NpPt3 [P63/mmc], neutral Np vacancy (site 1 of 2), 32-atom cell | DFT (PBEsol) | electronic DOS in a window of about ±0.4 eV centered on the Fermi energy 1.889 states/eV per atom | spin polarization near EF 83.37 % | cell spin magnetic moment 19.19 Bohr magnetons | largest single-site spin moment (m_max) 2.916 Bohr magnetons
monoclinic Nb9Te4Se2 [C2/m] | rev-vdW-DF2 (remark: doubtful: the average over energy may be far from the value at the Fermi level itself, and can even change the other way) | electronic DOS in a window of about ±0.4 eV centered on the Fermi energy 0.558 states/eV per atom
monoclinic Ti4CuBi2 [C2/c], neutral point defect Ti_Bi, 28 atoms/cell | DFT-LDA | electronic DOS in a window of about ±0.4 eV centered on the Fermi energy 1.309 states/eV per atom
tetragonal MgLa9Sn2 [P4/mmm], neutral point defect La_i, 24 atoms/cell | r2SCAN+SOC | electronic DOS in a window of about ±0.4 eV centered on the Fermi energy 1.093 states/eV per atom
trigonal TiTaNb [P3m1], neutral point defect Ta_Nb, 27 atoms/cell | r2SCAN+SOC | electronic DOS in a window of about ±0.4 eV centered on the Fermi energy 1.357 states/eV per atom
monoclinic SnGe6Si [Cm], point defect In_Ge (site 4 of 12), substitution level 1/36 | hybrid DFT (HSE06) | electronic DOS in a window of about ±0.4 eV centered on the Fermi energy 0.082 states/eV per atom
orthorhombic SnPtS2Te2 [Imm2], point defect P_Te (next to 2 Pt and 1 Sn), substitution level 1/8 | optB88-vdW | electronic DOS in a window of about ±0.4 eV centered on the Fermi energy 0.212 states/eV per atom
tetragonal La2Au4CuGa3 [P-4m2], point defect Cd_Au (site 2 of 3), substitution level 1/16 | hybrid DFT (HSE06) | electronic DOS in a window of about ±0.4 eV centered on the Fermi energy 0.449 states/eV per atom
Pd9SnPb2 [P-3m1] | AM05 | electronic DOS in a window of about ±0.4 eV centered on the Fermi energy 0.463 states/eV per atom | mixing energy relative to Pd3Sn and Pd3Pb in the Pm-3m structure 1.850 meV per atom
Zr4Co7Ge6 [Im-3m], Ag substituting for Zr, 1 in 8 | DFT (PBEsol) | electronic DOS in a window of about ±0.4 eV centered on the Fermi energy 0.511 states/eV per atom
cubic Nb3Te [Pm-3n], point defect Li_Nb, Li doping level: 8.33% | DFT (r2SCAN) | electronic DOS in a window of about ±0.4 eV centered on the Fermi energy 0.557 states/eV per atom
tetragonal MnFe3N4 [I-42m], point defect Cr_Mn, substitution level 1/4 | DFT (PBEsol) | electronic DOS in a window of about ±0.4 eV centered on the Fermi energy 0.794 states/eV per atom | spin polarization near EF -0.37 % | cell spin magnetic moment 1.254 Bohr magnetons | largest single-site spin moment (m_max) 0.842 Bohr magnetons
tetragonal VWPd4 [P4/mmm] | DFT (r2SCAN) | electronic DOS in a window of about ±0.4 eV centered on the Fermi energy 0.824 states/eV per atom
tetragonal Ir4PtAl5 [P4/mmm], point defect Si_Al (next to 8 Ir), substitution level 1/20 | DFT (PBEsol) | electronic DOS in a window of about ±0.4 eV centered on the Fermi energy 0.219 states/eV per atom
orthorhombic TiV2Mn [Immm], neutral point defect Vac_Mn, 36 atoms/cell | hybrid DFT (HSE06) | electronic DOS in a window of about ±0.4 eV centered on the Fermi energy 0.775 states/eV per atom
tetragonal RhCoNiAl [I-4m2], neutral point defect Ni_Al, 32 atoms/cell | DFT (r2SCAN) | electronic DOS in a window of about ±0.4 eV centered on the Fermi energy 0.772 states/eV per atom | spin polarization near EF -59.67 % | largest single-site spin moment (m_max) 1.921 Bohr magnetons